## Sc9In3N2 (P-3m1), Zn on the In site (site 2 of 2), substitution level 1/6
hybrid DFT (HSE06) results
density of states N(E) averaged over approximately E_F ± 0.4 eV: 0.621 states/eV per atom

## SnGe13 (R3m), neutral interstitial H, 42-atom simulation cell, Sn-rich chemical potentials
DFT (r2SCAN) results
remark: doubtful
energy of formation: 1.7 eV

## Pt5Pd (110) surface (P4/mmm), slab thickness = 5.9 Å
EAM (force field) results
γ_surf: 2.1 J m-2

## YAlC (Cmcm), (110) surface, 13.0 Å film
hybrid DFT (HSE06) results
density of states N(E) averaged over approximately E_F ± 0.2 eV: 0.326 states/eV per atom

## H2HgNBr (Pmma)
rev-vdW-DF2 results
polycrystalline shear wave velocity: 1.280 km/s
Debye temperature from elastic constants: 167.9 K

## Cs8Rb2KNaAs4 (Imm2)
DFT (PBEsol) results
mean atomic volume: 42 A^3/atom

## TaS2 (R-3m), Rh on the Ta site, substitution level 1/8
DFT (PBEsol) results
density of states N(E) averaged over approximately E_F ± 0.4 eV: 0.439 states/eV per atom

## Ga14Se7BiTe13 (P1)
DFT (r2SCAN) results
remark: doubtful
largest local spin magnetic moment μ_spin: 0.062 μB